Simulation summary

[r2SCAN+U] ZnNiF4 (P-1): single-crystal elastic constant C11 = 138 GPa, single-crystal elastic constant C12 = 60.3 GPa, single-crystal elastic constant C13 = 82.2 GPa, single-crystal elastic constant C22 = 122 GPa, single-crystal elastic constant C23 = 62.4 GPa, single-crystal elastic constant C33 = 181 GPa